First-principles data

Compound; Case; Functional; Remark; Result
reaction TiBr4* → TiBr3* + Br* on Al-terminated γ-TiAl(110) precovered with 6.6 C2H5 per nm²; 1.37 nm² of surface per periodic cell; r2SCAN+rVV10//rev-vdW-DF2; "the same calculation in rev-vdW-DF2 missed its lab check on clean surfaces' barriers; the barrier may be too high, as the path starts above the reactants' lowest state; the surface itself rearranges; the energy of spin polarization is rev-vdW-DF2's; the layer rearranges into a higher form than its reference, and a lower one may exist; may include a further rebuilding of the surface; the slab's lower magnetic state isn't used"; ETS relative to the gas-phase reactant 1.45 eV
elementary step H2O2* → OOH* + H* on EtCp-covered Rh(111) (1.9 EtCp nm⁻²); 1.57 nm² of surface per periodic cell; rev-vdW-DF2; "this method missed its lab check on clean surfaces' barriers; any barrier to entering the layer is left out; a reactant or product has no intact minimum"; ETS relative to the gas-phase reactant -0.16 eV
the reaction Si2Cl6* → SiCl2SiCl3* + Cl* on Si-terminated C54-TiSi2(111) precovered with 1.7 C6H6 per nm²; 1.82 nm² cell; RPBE//rev-vdW-DF2; -; ETS relative to the gas-phase reactant 1.26 eV
SiCl3F(ads) → SiCl2F(ads) + Cl(ads) on CoSi2(110) with mixed Co/Si termination; -; RPBE//rev-vdW-DF2; -; ETS relative to the gas-phase reactant 0.99 eV
CH3CH2I(a) → CH3CHI(a) + H(a) on the Ir(111) surface with a preadsorbed fluorine density of 11.6 atoms/nm²; 1.03 nm² of surface per periodic cell; RPBE//rev-vdW-DF2; any barrier to entering the layer is left out; ETS relative to the gas-phase reactant 0.14 eV
the reaction MoO2(acac)2* → MoO(acac)2* + O* on Mo(110) precovered with 1.1 acac per nm²; 1.75 nm² cell, acac: acetylacetonate; rev-vdW-DF2; "this method missed its lab check on clean surfaces' barriers; the saddle has no imaginary mode on a rigid slab; the search may have missed a lower arrangement of the layer"; ETS relative to the gas-phase reactant -5.82 eV
reaction SiH3N(CH3)2* → SiH2N(CH3)2* + H* on Si-terminated PtSi(011) (axes b < a < c) precovered with 3.8 CH3 per nm²; 1.58 nm² of surface per periodic cell; optB88-vdW//rev-vdW-DF2; "the same calculation in rev-vdW-DF2 missed its lab check on clean surfaces' barriers; any barrier to entering the layer is left out"; ETS relative to the gas-phase reactant -0.62 eV
reaction Cu(hfac)(cod)* → Cu(cod)* + hfac* on Al-terminated θ-CuAl2(001) precovered with 15.9 Al per nm²; 1.83 nm² cell, cod: 1,5-cyclooctadiene, hfac: hexafluoroacetylacetonate; r2SCAN+rVV10//rev-vdW-DF2; "the same calculation in rev-vdW-DF2 missed its lab check on clean surfaces' barriers; the saddle has no imaginary mode on a rigid slab"; ETS relative to the gas-phase reactant -2.92 eV
N2H4* → 2 NH2* on Cp-precovered Ru(10-15) (1.8 Cp/nm²); 1.69 nm² of surface per periodic cell; RPBE//rev-vdW-DF2; any barrier to entering the layer is left out; ETS relative to the gas-phase reactant -0.44 eV
the reaction Si3H8* → SiH3SiHSiH3* + H* on Si-terminated tetragonal WSi2(112) precovered with 9.6 CO per nm²; 1.24 nm² cell; r2SCAN+rVV10//rev-vdW-DF2; "the same calculation in rev-vdW-DF2 missed its lab check on clean surfaces' barriers; the layer has a lower arrangement that the search missed; the surface itself rearranges; counts from the reactant's rearranged layer; the top may be too high, as its layer is in a higher form than the reactant's; the search may have missed a lower arrangement of the layer; may include a further rebuilding of the surface; the layer is metastable; the top lies below the separated reactants or products"; "ETS relative to the gas-phase reactant 1.07 eV; difference in gas-referenced transition-state energy between the covered and clean surfaces (covered − clean) 1.28 eV"
reaction Hf(CH3)2Cp2* → Hf(CH2)(CH3)Cp2* + H* on Hf/N-terminated HfN(100); -; rev-vdW-DF2; "this method missed its lab check; the barrier may be too low, as DFT didn't follow the whole path"; ETS relative to the gas-phase reactant 0.01 eV
Si3H8* → SiH3SiHSiH3* + H* over Si-terminated Mo3Si(110) in the presence of 3.7 N(CH3)2 per nm²; 1.35 nm² of surface per periodic cell; RPBE//rev-vdW-DF2; "the layer rearranges into a higher form than its reference, and a lower one may exist; the search may have missed a lower arrangement of the layer"; "ETS relative to the gas-phase reactant -0.02 eV; difference in gas-referenced transition-state energy between the covered and clean surfaces (covered − clean) 0.39 eV"
the reaction Ni(acac)2* → Ni(acac)* + acac* on Ni/Si-terminated NiSi(111) precovered with 2.6 N(CH3)2 per nm²; 1.54 nm² cell, acac: acetylacetonate; RPBE//rev-vdW-DF2; "the layer rearranges into a higher form than its reference, and a lower one may exist; a lower path may have been missed; any barrier to entering the layer is left out; DFT didn't follow the whole path; the top lies below the separated reactants or products"; ETS relative to the gas-phase reactant 2.07 eV
reaction SiH3N(CH3)2* → SiH2N(CH3)2* + H* on Si-terminated MnP-type RhSi(011) (axes b < a < c) precovered with 3.8 PF3 per nm²; 1.58 nm² of surface per periodic cell; RPBE//rev-vdW-DF2; the layer rearranges into a higher form than its reference, and a lower one may exist; "ETS relative to the gas-phase reactant 1.02 eV; difference in gas-referenced transition-state energy between the covered and clean surfaces (covered − clean) 1.57 eV"
step SiH3Cl* → SiH3* + Cl* on O-precovered CsCl-type RuSi(110) (Ru/Si termination, 13.4 O nm⁻²); 0.97 nm² of surface per periodic cell; RPBE//rev-vdW-DF2; "the layer has a lower arrangement that the search missed; the barrier may be too high, as the path starts above the reactants' lowest state; the surface itself rearranges; counts from the reactant's rearranged layer; the top may be too high, as its layer is in a higher form than the reactant's; may include a further rebuilding of the surface"; ETS relative to the gas-phase reactant 3.25 eV
reaction Co(tmeda)Cl2* → CoCl2* + tmeda* on Co/Si-terminated CoSi(100) precovered with 14.1 Si per nm²; 1.56 nm² cell, tmeda: tetramethylethylenediamine; r2SCAN+rVV10//rev-vdW-DF2; "the same calculation in rev-vdW-DF2 missed its lab check on clean surfaces' barriers; the surface itself rearranges; a lower path, on which other bonds change too, may exist; only an estimate, as no saddle converged; the slab's lower magnetic state isn't used; further bonds break past the saddle"; ETS relative to the gas-phase reactant -0.36 eV